| Formula | Space group | Functional | Result |
|---|---|---|---|
| UPS | I4/mmm | MACE-MPA-0 (machine-learned potential) | Voigt–Reuss–Hill shear modulus 70.38 GPa; VRH Young's modulus 176.4 GPa; single-crystal elastic constant C11 222.7 GPa; single-crystal elastic constant C12 85.55 GPa; single-crystal elastic constant C13 63.47 GPa; single-crystal elastic constant C33 204.1 GPa |
| GdCN2F | Cmcm, No. 63 | SevenNet-0 (machine-learned potential) | Voigt–Reuss–Hill shear modulus 38.07 GPa; VRH Young's modulus 99.60 GPa; Poisson's ratio (Hill) 0.308; aggregate compressional wave velocity V_P 4.886 km s⁻¹; shear sound speed (polycrystalline) 2.573 km s⁻¹; Θ_D (elastic) 369.2 K |
| Al3As2Sb | P31m, No. 157 | PET-OMat-S+D3(BJ) (machine-learned potential) | Voigt–Reuss–Hill shear modulus 34.90 GPa; VRH Young's modulus 89.01 GPa; single-crystal elastic constant C11 117.0 GPa; single-crystal elastic constant C12 47.53 GPa; single-crystal elastic constant C13 32.21 GPa; single-crystal elastic constant C33 136.2 GPa |
| VCo2 | Immm, No. 71 | PET-OMat-S (machine-learned potential) | Voigt–Reuss–Hill shear modulus 68.05 GPa; VRH Young's modulus 182.6 GPa; Poisson's ratio (Hill) 0.342; aggregate compressional wave velocity V_P 5.864 km s⁻¹; shear sound speed (polycrystalline) 2.876 km s⁻¹; Θ_D (elastic) 427.8 K |
| Al3GaS4F4 | P3m1, No. 156 | SevenNet-0+D3(BJ) (machine-learned potential) | Voigt–Reuss–Hill shear modulus 13.57 GPa; VRH Young's modulus 35.23 GPa; single-crystal elastic constant C11 74.88 GPa; single-crystal elastic constant C12 33.86 GPa; single-crystal elastic constant C13 6.95 GPa; single-crystal elastic constant C33 40.08 GPa |
| Nb3Co2PdSi3 | P3m1, No. 156 | SevenNet-l3i5 (machine-learned potential) | Voigt–Reuss–Hill shear modulus 32.86 GPa; VRH Young's modulus 92.08 GPa; single-crystal elastic constant C11 191.5 GPa; single-crystal elastic constant C12 140.3 GPa; single-crystal elastic constant C13 137.1 GPa; single-crystal elastic constant C33 186.3 GPa |
| MnFePtNi | Imm2, No. 44 | MACE-MPA-0 (machine-learned potential) | Voigt–Reuss–Hill shear modulus 88.33 GPa; VRH Young's modulus 227.3 GPa; Poisson's ratio (Hill) 0.286; aggregate compressional wave velocity V_P 5.040 km s⁻¹; shear sound speed (polycrystalline) 2.757 km s⁻¹; Θ_D (elastic) 389.0 K |
| ScPtAu7 | Imm2 | SevenNet-0 (machine-learned potential) | Voigt–Reuss–Hill shear modulus 12.25 GPa; VRH Young's modulus 35.66 GPa; Poisson's ratio (Hill) 0.455; aggregate compressional wave velocity V_P 2.986 km s⁻¹; shear sound speed (polycrystalline) 0.857 km s⁻¹; Θ_D (elastic) 111.2 K |
| CuC2N3 | Cmcm, No. 63 | PET-MAD-S 1.6+D3(BJ) (machine-learned potential) | Voigt–Reuss–Hill shear modulus 6.29 GPa; VRH Young's modulus 16.72 GPa; Poisson's ratio (Hill) 0.329 |
| MgHgPb2P4 | I-4, No. 82 | PET-OMAD-S (machine-learned potential) | Voigt–Reuss–Hill shear modulus 20.91 GPa; VRH Young's modulus 55.55 GPa; single-crystal elastic constant C11 69.75 GPa; single-crystal elastic constant C12 45.86 GPa; single-crystal elastic constant C13 45.30 GPa; single-crystal elastic constant C33 73.14 GPa |
| Cu4Pb2SeSTe4 | Cm | PET-OMAD-S (machine-learned potential) | Voigt–Reuss–Hill shear modulus 9.70 GPa; VRH Young's modulus 27.32 GPa; Poisson's ratio (Hill) 0.408; aggregate compressional wave velocity V_P 3.069 km s⁻¹; shear sound speed (polycrystalline) 1.208 km s⁻¹; Θ_D (elastic) 136.1 K |
| Zr2Co2Ag | P4/mbm, No. 127 | PET-OMat-S (machine-learned potential) | Voigt–Reuss–Hill shear modulus 44.54 GPa; VRH Young's modulus 119.8 GPa; single-crystal elastic constant C11 182.2 GPa; single-crystal elastic constant C12 101.2 GPa; single-crystal elastic constant C13 105.1 GPa; single-crystal elastic constant C33 169.0 GPa |
| La4PtPS2 | P2/m | PET-OMat-S (machine-learned potential) | Voigt–Reuss–Hill shear modulus 26.36 GPa; VRH Young's modulus 70.45 GPa; Poisson's ratio (Hill) 0.336; aggregate compressional wave velocity V_P 4.034 km s⁻¹; shear sound speed (polycrystalline) 2.004 km s⁻¹; Θ_D (elastic) 223.9 K |
| Mn2CoPt2Ni3 | Amm2, No. 38 | PET-OMat-S (machine-learned potential) | Voigt–Reuss–Hill shear modulus 85.03 GPa; VRH Young's modulus 215.7 GPa; Poisson's ratio (Hill) 0.269; aggregate compressional wave velocity V_P 4.714 km s⁻¹; shear sound speed (polycrystalline) 2.651 km s⁻¹; Θ_D (elastic) 377.3 K |
| Hg2ZnSSe2 | Cmc2_1, No. 36 | Stillinger-Weber (force field) | Voigt–Reuss–Hill shear modulus 24.26 GPa; VRH Young's modulus 64.66 GPa; Poisson's ratio (Hill) 0.332; aggregate compressional wave velocity V_P 3.661 km s⁻¹; shear sound speed (polycrystalline) 1.834 km s⁻¹; Θ_D (elastic) 208.9 K |
| Mo5Cr | C2/m | MACE-MPA-0 (machine-learned potential) | Voigt–Reuss–Hill shear modulus 108.0 GPa; VRH Young's modulus 288.6 GPa; Poisson's ratio (Hill) 0.337; aggregate compressional wave velocity V_P 6.705 km s⁻¹; shear sound speed (polycrystalline) 3.328 km s⁻¹; Θ_D (elastic) 449.9 K |